According to DFT-HSE06, Ir_i in monoclinic HfO2 (P2_1/c, #14) (charge 0, spin 1/2, about C1 symmetry, nucleus: O with 3 Hf at 2.13 to 2.22 Å and 1 Ir at 2.15 Å, 2.15 Å from the atom with the most spin) (remark: this charge is never the stable one) has a principal ¹⁷O hyperfine value (smallest in size) of -24.4 MHz, a principal ¹⁷O hyperfine value (middle in size) of -24.9 MHz, a principal ¹⁷O hyperfine value (largest in size) of -89.9 MHz and a core-polarization part of the isotropic ¹⁷O hyperfine coupling of 18.1 MHz.

At the DFT-HSE06 level, the F_O–Ga_Zr center in monoclinic ZrO2 (charge +1, spin 1/2, on the O site with 3 Zr at a mean 2.09 Å, about C1 symmetry, nucleus: O with 1 Ga at 1.90 Å and 2 Zr at 2.10 to 2.15 Å, 2.67 Å from the atom with the most spin) (remark: a lower, rearranged state exists) shows a principal ¹⁷O hyperfine value (smallest in size) of 0.58 MHz, a principal ¹⁷O hyperfine value (middle in size) of 0.91 MHz, a principal ¹⁷O hyperfine value (largest in size) of -16.7 MHz and a core-polarization part of the isotropic ¹⁷O hyperfine coupling of 4.52 MHz.

At the DFT-HSE06 level, Ga on Al's site next to Mg on Al's site in alpha-Al2O3 (R-3c) (charge +1, spin 1, about C1 symmetry, nucleus: O with 4 Al at 1.87 to 2.01 Å, 2.5 Å from the atom with the most spin) shows a principal ¹⁷O hyperfine value (smallest in size) of 2.74 MHz, a principal ¹⁷O hyperfine value (middle in size) of 2.84 MHz, a principal ¹⁷O hyperfine value (largest in size) of -28.9 MHz and a core-polarization part of the isotropic ¹⁷O hyperfine coupling of 8.75 MHz.